First-principles data

hybrid DFT (HSE06) gives Cs6Ni5F16 (cesium nickel fluoride) (Cmce) a max abs(m) in Ni atomic spheres of 1.75 μ_B. hybrid DFT (HSE06) predicts that CsU2O6 (cesium uranium oxide) (Imma) has a max abs(m) in U atomic spheres of 0.88 μ_B. hybrid DFT (HSE06) predicts that Ba2CuZnMn2F14 (C2/c) has a max abs(m) in Mn atomic spheres of 3.26 μ_B and a max abs(m) in Cu atomic spheres of 0.82 μ_B. hybrid DFT (HSE06) gives SrZnF6 (strontium zinc fluoride) (P-1) a max abs(m) in F atomic spheres of 0.48 μ_B. hybrid DFT (HSE06) predicts that Sr3YCr2O8 (strontium yttrium chromium oxide) (P1) has a max abs(m) in Cr atomic spheres of 2.35 μ_B. hybrid DFT (HSE06) predicts that Ta3Te4S2 (P3m1) has a max abs(m) in Ta atomic spheres of 0.41 μ_B. hybrid DFT (HSE06) gives Cs2KPtO2 (cesium potassium platinum oxide) (Pnnm) a max abs(m) in Pt atomic spheres of 0.44 μ_B and a max abs(m) in O atomic spheres of 0.20 μ_B. hybrid DFT (HSE06) gives TlMn2SbCl8 (C2/m) a max abs(m) in Mn atomic spheres of 4.29 μ_B. hybrid DFT (HSE06) predicts that CdVBr4 (cadmium vanadium bromide) (C2/m) has a max abs(m) in V atomic spheres of 2.60 μ_B. hybrid DFT (HSE06) predicts that Ag6ZnF12 (silver zinc fluoride) (R-3) has a max abs(m) in Ag atomic spheres of 0.43 μ_B and a max abs(m) in F atomic spheres of 0.16 μ_B. hybrid DFT (HSE06) predicts that Ca3Fe3SbSi2O14 (P321) has a max abs(m) in Fe atomic spheres of 3.88 μ_B and a max abs(m) in O atomic spheres of 0.15 μ_B. hybrid DFT (HSE06) gives Ce2InS5 (cerium indium sulfide) (Pbam) a max abs(m) in Ce atomic spheres of 0.90 μ_B and a max abs(m) in S atomic spheres of 0.43 μ_B. hybrid DFT (HSE06) predicts that Sr2VS4 (strontium vanadium sulfide) (P21/m) has a max abs(m) in V atomic spheres of 0.88 μ_B. hybrid DFT (HSE06) predicts that MnP2O6 (manganese(II) metaphosphate) (C2/c) has a max abs(m) in Mn atomic spheres of 4.22 μ_B. hybrid DFT (HSE06) predicts that TlMnScBr6 (P-31c) has a max abs(m) in Mn atomic spheres of 4.56 μ_B. hybrid DFT (HSE06) gives La3IrO7 (Cmcm) a max abs(m) in Ir atomic spheres of 0.91 μ_B and a max abs(m) in O atomic spheres of 0.13 μ_B. hybrid DFT (HSE06) gives Ba2VO4 (barium vanadium oxide) (P21/c) a max abs(m) in V atomic spheres of 0.70 μ_B. hybrid DFT (HSE06) gives Cs3Na2LaCl9 (cesium sodium lanthanum chloride) (P-3m1) a max abs(m) in Cl atomic spheres of 0.29 μ_B. hybrid DFT (HSE06) predicts that LiCoPdF6 (lithium cobalt palladium fluoride) (P42nm) has a max abs(m) in Co atomic spheres of 2.62 μ_B and a max abs(m) in Pd atomic spheres of 0.65 μ_B. hybrid DFT (HSE06) predicts that Ca2FeRhO6 (P21/c) has a max abs(m) in Fe atomic spheres of 3.93 μ_B, a max abs(m) in Rh atomic spheres of 0.97 μ_B and a max abs(m) in O atomic spheres of 0.26 μ_B. hybrid DFT (HSE06) gives Y4MgV3O12 (yttrium magnesium vanadium oxide) (P-1) a max abs(m) in V atomic spheres of 1.50 μ_B. hybrid DFT (HSE06) gives Fr2K4Fe2O5 (C2/m) a max abs(m) in Fe atomic spheres of 3.24 μ_B and a max abs(m) in O atomic spheres of 0.14 μ_B. hybrid DFT (HSE06) predicts that Cs3CrF6 (cesium chromium fluoride) (C2/m) has a max abs(m) in Cr atomic spheres of 2.44 μ_B. hybrid DFT (HSE06) predicts that C10H6Cd2Cl4CuN4O4 (C2/c) has a max abs(m) in Cu atomic spheres of 0.75 μ_B.